{"formula": "Zr3GeSn2", "sg": "Cm", "xc": "DFT (PBE)", "formation energy [eV/atom]": -0.46}
{"formula": "YAl2Cu3O6", "sg": "C2/m", "xc": "DFT (PBEsol)", "formation energy [eV/atom]": -2.15}
{"formula": "TiV2NbS8", "sg": "Cmm2", "xc": "BLYP", "remark": "doubtful: it includes the strain energy of another functional's geometry", "formation energy [eV/atom]": -0.92}
{"formula": "Mn2PtPd5", "sg": "P4/mmm", "xc": "DFT (PBEsol)", "formation energy [eV/atom]": -0.22}
{"formula": "BaSnS2", "sg": "P21/c", "xc": "PBE+D3", "remark": "doubtful: it includes the strain energy of another functional's geometry", "formation energy [eV/atom]": -1.39}
{"formula": "Ru7Pt3", "sg": "Amm2", "xc": "PET-MAD-S 1.6 (machine-learned potential)", "formation energy [eV/atom]": 0.04}
{"formula": "CaLa3In4", "sg": "I4mm", "xc": "SevenNet-0 (machine-learned potential)", "remark": "doubtful: it relaxed to a cell whose proportions differ from the given one's by over 8%", "formation energy [eV/atom]": -0.53}
{"formula": "BaLaAg10", "sg": "Pmmm", "xc": "DFT (PBE)", "formation energy [eV/atom]": -0.06}
{"formula": "Zn2SbBr", "sg": "R3m", "xc": "DFT-LDA", "formation energy [eV/atom]": -0.15}
{"formula": "YInV2O8", "sg": "I-4", "xc": "DFT (PBEsol)", "formation energy [eV/atom]": -2.58}
{"formula": "GdPd3B", "sg": "Pm-3m", "xc": "MACE-MPA-0 (machine-learned potential)", "formation energy [eV/atom]": -0.60}
{"formula": "ScPS4", "sg": "I-4", "xc": "r2SCAN meta-GGA", "formation energy [eV/atom]": -0.95}
{"formula": "Th2CoN3", "sg": "Immm", "xc": "MACE-MPA-0 (machine-learned potential)", "formation energy [eV/atom]": -1.32}
{"formula": "PbHgSSe", "sg": "R3m", "xc": "PET-OMat-S (machine-learned potential)", "formation energy [eV/atom]": -0.24}
{"formula": "Ge4S3Se", "sg": "R-3m", "xc": "r2SCAN meta-GGA", "remark": "doubtful: it includes the strain energy of another functional's geometry", "formation energy [eV/atom]": -0.14}
{"formula": "ordered Hf0.4Zr0.6O2", "sg": "R-3m", "xc": "SevenNet-0+D3(BJ) (machine-learned potential)", "formation energy [eV/atom]": -3.47}
{"formula": "ordered CdTe0.75Se0.25", "sg": "R3m", "xc": "DFT (PBEsol)", "formation energy [eV/atom]": -0.29}
{"formula": "ordered NaTa0.5Nb0.5O3", "sg": "Amm2", "xc": "MACE-MPA-0 (machine-learned potential)", "formation energy [eV/atom]": -2.68}
{"formula": "Ta2NbAl9", "sg": "Fmmm", "xc": "DFT (PBE)", "formation energy [eV/atom]": -0.36}
{"formula": "W3Mo3PtAg", "sg": "Pmmm", "xc": "r2SCAN meta-GGA", "formation energy [eV/atom]": 0.25}
{"formula": "Pt2IrAg", "sg": "C2/m", "xc": "SevenNet-l3i5 (machine-learned potential)", "formation energy [eV/atom]": 0.17}
{"formula": "YInN2", "sg": "R-3m", "xc": "DFT (PBE)", "formation energy [eV/atom]": -0.72}
{"formula": "ordered In0.25Ga0.5Al0.25As", "sg": "Cm", "xc": "DFT (PBEsol)", "formation energy [eV/atom]": -0.29}
{"formula": "ordered VTa0.5Nb0.5C2", "sg": "C2/m", "xc": "r2SCAN meta-GGA", "remark": "doubtful: it includes the strain energy of another functional's geometry", "formation energy [eV/atom]": -0.61}